First-principles data

Mn6RuPtC2 (space group P4/mmm) by r²SCAN -> total magnetic moment per atom 1.53 Bohr magnetons per atom
Sb$_{6}$C$_{5}$O$_{5}$ (space group Cm, #8) by HSEsol -> calculated smallest direct gap 0.624 eV
In$_{3}$PSb$_{2}$ (space group P3m1, #156) by PBE -> cell volume per atom 33.5 Å³/atom
TaNb$_{4}$P$_{5}$ (space group P$\bar{6}$m2, #187) by PET-OMat-S (machine-learned potential) (remark: without LO-TO splitting) -> highest optical phonon frequency at Γ 400 1/cm